Task: estimate the Eliashberg theory (on r2SCAN's linear response, with PBEsol's spin-orbit correction) result for Sr3CaAl2Ir2SbAsO6 in P4mm.
Answer: Sommerfeld coefficient γ in r2SCAN, with any correction for spin-orbit coupling 19.47 mJ/(mol K²), superconducting temperature by anisotropic Eliashberg theory in r2SCAN, with any correction for spin-orbit coupling 7.1 K, electron-phonon coupling λ 1.29, superconducting temperature by isotropic Eliashberg theory 7.0 K, spread of the superconducting gap over the Fermi surface in r2SCAN, with any correction for spin-orbit coupling 39 % and London penetration depth without defects in r2SCAN, with any correction for spin-orbit coupling 146 nm

Q: What does r2SCAN give for Co4Ni4Pt in I4/mmm?
A: The formation energy is -0.04 eV/atom.

Task: estimate the r2SCAN's bands fitted to HSE06's (with spin-orbit coupling) result for K4ZnBi2 in R-3m (temperature: 600, bands: hse06, carriers: holes, doping: 19).
Answer: band gap of the bands used, in HSE06 with spin-orbit coupling 0.64 eV

Task: estimate the revTPSS result for Ag3GaAl5 in P3m1.
Answer: formation energy -0.05 eV/atom

Q: What does r2SCAN with the gap of HSE06, with independent particles give for Mg2CdN2 in I4/mmm (gap: HSE06, wavelength: 213, period: 100, width: 30, height: 150)?
A: The film's refractive index n at 213 nm is 2.35 and the film's extinction coefficient k at 213 nm is 1.20.

Task: estimate the r2SCAN result for Zr2Si3 in Pmmn.
Answer: shear modulus 99 GPa and Young's modulus 239 GPa

Task: estimate the QSGW with the vertex result for chalcopyrite zinc tin nitride in I-42d.
Answer: band gap by QSGW with the vertex 1.64 eV and least direct gap by QSGW with the vertex 1.64 eV

Q: What does r2SCAN+rVV10 give for LaAcO2Te in P3m1?
A: The volume is 23.6 Å³/atom.

Q: What does HSE06 give for LiRu2Os3B9 in P-62m?
A: The calculated band gap is 0.00 eV.

Q: What does r2SCAN give for L21 Fe2TaGa?
A: The bulk modulus is 160 GPa.

Q: What does r2SCAN give for ordered MoGe0.5Si0.5As in Cm?
A: The formation energy is -0.19 eV/atom.

Task: estimate the HSE06 result for CsSn2As3 in P-4m2.
Answer: magnetic moment 0.00 μB/atom

Q: What does PBEsol give for a (01-12)-oriented NbRu3RhGa3 surface in R-3m?
A: The work function is 4.61 eV.

Q: What does r2SCAN+U give for Na2MgMnF6 in P21/c?
A: The volume is 11.9 Å³/atom.

Task: estimate the phonons alone in r2SCAN, at 300 K result for Sc3O4 in Pm-3m.
Answer: mean free path of electrons at 300 K in r2SCAN 10.4 nm

Q: What does r2SCAN give for O3-lithium titanium disulfide?
A: The magnetic moment is 0.00 μB/atom.

Task: estimate the Boltzmann equation in PET-MAD, on a structure that the potential relaxed and DFT didn't result for silver indium sulfide in I-42d (temperature: 300).
Answer: mean lattice thermal conductivity at 300 K by the Boltzmann equation in a learned potential 0.55 W/(m K), lattice thermal conductivity in its best direction at 300 K by the Boltzmann equation in a learned potential 0.56 W/(m K), lattice thermal conductivity in its worst direction at 300 K by the Boltzmann equation in a learned potential 0.54 W/(m K), ratio of the best direction's lattice thermal conductivity to the worst's at 300 K by the Boltzmann equation in a learned potential 1.03, mean lattice thermal conductivity with one isotope of each element at 300 K by the Boltzmann equation in a learned potential 0.55 W/(m K) and mean width of the phonons, as a share of their frequency, at 300 K by the Boltzmann equation in a learned potential 5.60 %

Q: What does derived from the Bethe-Salpeter equation (on r2SCAN's bands, from G0W0's gap), with any spin-orbit correction give for Ba4YBi2TaO12 in P2/m (gap: G0W0)?
A: The photon energy of the first bright exciton, with its try's spin-orbit shift is 2.45 eV.

Task: estimate the HSE06+D3 result for HfSnS3 in Pnma.
Answer: magnetic moment 0.00 μB/atom

Task: estimate the r2SCAN result for Ba3Nb4O12 in Im-3m (spin-orbit: if heavy).
Answer: phonon-limited resistivity at 300 K along the best direction in r2SCAN, with any correction for spin-orbit coupling 18.99 μΩ cm, ratio of the highest to the lowest resistivity by direction in r2SCAN, with any correction for spin-orbit coupling 1.00, phonon-limited resistivity at 77 K by Ziman's formula 0.89 μΩ cm, rise of the phonon-limited resistivity with temperature at 300 K in r2SCAN, with any correction for spin-orbit coupling 0.494 % per K, Drude lifetime of the electrons at 300 K in r2SCAN, with any correction for spin-orbit coupling 19.9 fs and plasma energy in r2SCAN, with any correction for spin-orbit coupling 3.60 eV

Task: estimate the LDA result for LaRh3SiB in P-6m2.
Answer: shear modulus 95 GPa and Young's modulus 248 GPa

Task: estimate the the RPA on the rivals' mixture (on r2SCAN's orbitals) result for TaWN in P4/nmm.
Answer: energy above the rivals' mixture by the RPA 62 meV per atom

Q: What does r2SCAN give for a (211)-oriented Ca6Pb2ON surface in Fm-3m?
A: The work function is 2.71 eV.

Task: estimate the Eliashberg theory (on r2SCAN's linear response, with PBEsol's spin-orbit correction) result for ThPa3C4 in Cmmm (spin-orbit: if heavy).
Answer: coherence length without defects in r2SCAN, with any correction for spin-orbit coupling 22 nm, spread of the superconducting gap over the Fermi surface in r2SCAN, with any correction for spin-orbit coupling 73 % and product of λ and the phonons' mean square energy in r2SCAN, with any correction for spin-orbit coupling 693 meV²

Q: What does r2SCAN+rVV10 give for CuCr2P2N5 in Cmc21?
A: The calculated band gap is 0.49 eV.

Q: What does r2SCAN give for ScCuSi2As4 in I-4?
A: The calculated least direct gap is 1.33 eV.

Task: estimate the r2SCAN result for LiPd3H4 in Pbam.
Answer: density 7.74 g/cm³, cohesive energy 3.12 eV/atom and states at Fermi level 0.158 per eV per atom

Task: estimate the r2SCANh result for LiNbWO6 in P1 (remark: without LO-TO splitting).
Answer: highest zone-center phonon 892 cm-1

Q: What does PBEsol give for Mg4Pd5Sn4 in P-43m?
A: The shear modulus is 33 GPa and the Young's modulus is 90 GPa.

Q: What does r2SCAN's bands fitted to HSE06's (with spin-orbit coupling) give for LiHg2InTe4 in I-4 (temperature: 600, bands: hse06, carriers: holes, doping: 19)?
A: The band gap of the bands used, in HSE06 with spin-orbit coupling is 0.88 eV.

Task: estimate the r2SCAN result for CaIn5Pb2 in P4/mmm.
Answer: volume 27.5 Å³/atom

Task: estimate the r2SCAN+rVV10 result for half-Heusler LuPtBi.
Answer: shear modulus 48 GPa and Young's modulus 126 GPa